Calculated properties

According to r2SCAN+U, MnV2(PO4)3 (space group C2/c) has a density of 3.35 g/cm^3. According to r2SCAN+rVV10, barium tin sulfide (BaSn2S3) (space group C2/c) has a density of 4.59 g/cm^3. As measured, BaSn2S3 (monoclinic) has a density of 4.88 g/cm³ (calculated from X-ray cell). At the r2SCAN meta-GGA level, magnesium chromium vanadium sulfide (MgCrV3S8) (space group R3m) shows a density of 3.32 g/cm^3. At the r2SCAN+U level, FeHf(SO4)3 (space group Cc) shows a density of 3.47 g/cm^3. According to r2SCAN meta-GGA, the Ba-Sr-Mg compound BaSr4Mg (space group P4/mmm) has a density of 2.73 g/cm^3. At the r2SCAN meta-GGA level, Ba2Ga5Sn3 (space group P-4m2) shows a density of 6.15 g/cm^3. At the r2SCAN meta-GGA level, the Ba-In-Sn compound BaIn2Sn2 (space group I4/mmm) (remark: elastically unstable) shows a density of 6.26 g/cm^3. According to r2SCAN meta-GGA, BaTiSiO5 (space group C2/c) has a density of 4.68 g/cm^3. According to r2SCAN+rVV10, rubidium indium iodide (RbInI4) (space group R3c) has a density of 4.31 g/cm^3. At the r2SCAN meta-GGA level, TaFe2Al5 (space group I4/mmm) shows a density of 6.31 g/cm^3. According to r2SCAN meta-GGA, Bi3O3(AsO4) (space group R3m) (remark: elastically unstable) has a density of 7.92 g/cm^3. At the r2SCAN+rVV10 level, rubidium protactinium fluoride (RbPaF6) (space group Cmme) shows a density of 4.85 g/cm^3. At the r2SCAN meta-GGA level, the Eu-Al compound EuAl4 (space group I4/mmm) shows a density of 4.11 g/cm^3. Experiment gives EuAl4 (I4/mmm) a density of 3.997 g/cm³ (X-ray density). According to r2SCAN+U, In2VF4 (space group Pbam) (remark: elastically unstable) has a density of 4.68 g/cm^3. According to r2SCAN meta-GGA, Ca2Ga7Al (space group P-4m2) has a density of 4.99 g/cm^3. At the r2SCAN+rVV10 level, sodium indium telluride (NaInTe2) (space group I4/mcm) (remark: elastically unstable) shows a density of 5.29 g/cm^3.